Computed values

Cu2MgCr4S8 in R-3m was studied in r2SCAN, where its Mg quadrupolar coupling magnitude equals 7.16 MHz and its highest pure quadrupole resonance frequency of magnesium equals 2.15 MHz.
C12H24Ca2CoN6O24 in P-1 was studied in HSE06, where its calculated energy band gap equals 3.6 eV.
Within r2SCAN, CaMn2C2 in Fddd is found to have a N(EF) of 0.48 per eV per atom.
AgZn2Al2 in R-3m was studied in r2SCAN, where its ε2^inter(3 eV) equals 9.5 and its ε2^inter(5 eV) equals 2.0.
Within r2SCAN, Co2NiZnC in P4/mmm is found to have an ε2^inter(0.5 eV) of 31, an ε2^inter(0.75 eV) of 37, an ε2^inter(1 eV) of 32, an ε2^inter(1.25 eV) of 40, an ε2^inter(1.5 eV) of 34 and an ε2^inter(2 eV) of 18.
Sc2RuGa2 in C2/m was studied in r2SCAN, where its real permittivity ε′ at 633 nm equals -0.09 and its dielectric loss factor ε″ at 633 nm wavelength equals 19.
Within r2SCAN, La2RhAu3Ga4 in P-4m2 is found to have an unscreened Drude plasma energy of 4.09 eV, a smallest eigenvalue of the unscreened plasma frequency tensor of 1.97 eV, a lowest plasmon energy of 12.55 eV, a plasmonic quality factor −ε1/ε2 at 633 nm of 0.21, a solar absorptance of an opaque sample of 38 % and a T_lum (film thickness 10 nm) of 29 %.
ScMgIr2 in P4/mmm was studied in r2SCAN (remark: metallic, and in good metals electrons carry most of the heat), where its K/μ equals 1.97, its longitudinal wave speed cL equals 4.84 km s⁻¹, its vt equals 2.66 km s⁻¹, its Debye velocity equals 2.97 km s⁻¹, its θ_Debye equals 354 K and its glass limit of κ_lat equals 0.91 W/mK.
Within r2SCAN+rVV10, AuSb2S2 in P21/m is found to have an ε2^inter(3 eV) of 14 and an ε2^inter(5 eV) of 8.8.
NaI2 in C2/c was studied in r2SCAN+rVV10, where its ΔHf equals -0.9 eV atom⁻¹.
Within r2SCAN, Y5Pd2Bi in I4/mcm is found to have a λ at the reflectance dip of 460 nm and a reflectance at the dip minimum of 34 %.
Mg14CrZn in P-6m2 was studied in r2SCAN, where its ΔHf equals 0.0 eV atom⁻¹.
ScGeTe in P4/nmm was studied in r2SCAN, where its reflectivity (450 nm) equals 45 %, its reflectivity (550 nm) equals 41 %, its reflectivity (633 nm) equals 40 % and its reflectivity (650 nm) equals 41 %.
C9H11MnN9O2 in C2/c was studied in r2SCAN+rVV10, where its magnetic moment per atom equals 0.2 μB/atom.
Within r2SCAN, Ti2W5 in R-3m is found to have a rigidity modulus of 92.0 GPa, an E-modulus of 246 GPa, a Poisson's ratio of 0.34, a mass per unit volume of 15.2 g/cm³, a bulk modulus of 248 GPa and an A^U of 0.14.
LiSb3O4I2 in Amm2 was studied in r2SCAN shifted to the HSE06 gap with spin–orbit coupling, where its long-wavelength refractive index equals 2.59, its high-frequency dielectric constant equals 6.71, its RI at 589 nm equals 2.85, its Δn(λ → ∞) equals 0.167, its Δn at 589 nm equals 0.241 and its E_onset (direct absorption, α = 1/μm) equals 2.42 eV.
Fe4RhAu in F-43m was studied in r2SCAN, where its D(EF) with spin-orbit interaction equals 0.53 per eV per atom.
NaBi(SeO4)2 in C2/m was studied in r2SCAN, where its Se–O nearest-neighbor distance equals 1.60 Å, its Na–O nearest-neighbor distance equals 2.31 Å and its Bi–O nearest-neighbor distance equals 2.34 Å.
MgCo2Ga3 in Cmcm was studied in r2SCAN, where its N_3d(EF) of Co in states/(eV·Co atom) equals 0.99, its N_4s(EF) of Ga in states/(eV·Ga atom) equals 0.022 and its N_4p(EF) of Ga in states/(eV·Ga atom) equals 0.24.
Within r2SCAN, CaPt3In6 in P21/m is found to have a Pt 5d PDOS per atom integrated over occupied states of 9.1, a DOS-weighted average of E − EF over occupied Pt 5d states of -3.45 eV, an In 5s PDOS per atom integrated over occupied states of 1.2, a DOS-weighted average of E − EF over occupied In 5s states of -5.75 eV, an In 5p PDOS per atom integrated over occupied states of 2.0 and a DOS-weighted average of E − EF over occupied In 5p states of -3.49 eV.
Within r2SCAN+rVV10, LaAuSnS in R-3m is found to have an average interband ε₂ between 800 and 2500 nm of 14.
La2Ru3Ga5 in Ibam was studied in r2SCAN, where its La 5d PDOS per atom integrated over occupied states equals 2.1, its DOS-weighted average of E − EF over occupied La 5d states equals -2.37 eV, its La 4f PDOS per atom integrated over occupied states equals 0.2, its DOS-weighted average of E − EF over occupied La 4f states equals -1.45 eV, its Ru 4d PDOS per atom integrated over occupied states equals 7.4 and its DOS-weighted average of E − EF over occupied Ru 4d states equals -1.84 eV.
Within r2SCAN, ErMn4Al8 in I4/mmm is found to have a N_5d(EF) of Er in states/(eV·Er atom) of 0.27, a N_3d(EF) of Mn in states/(eV·Mn atom) of 0.49 and a N_3p(EF) of Al in states/(eV·Al atom) of 0.12.
V3Se2S2 in C2/m was studied in r2SCAN, where its V 3d PDOS per atom integrated over occupied states equals 3.8, its DOS-weighted average of E − EF over occupied V 3d states equals -2.20 eV, its Se 4p PDOS per atom integrated over occupied states equals 4.7, its DOS-weighted average of E − EF over occupied Se 4p states equals -3.80 eV, its S 3p PDOS per atom integrated over occupied states equals 4.7 and its DOS-weighted average of E − EF over occupied S 3p states equals -4.14 eV.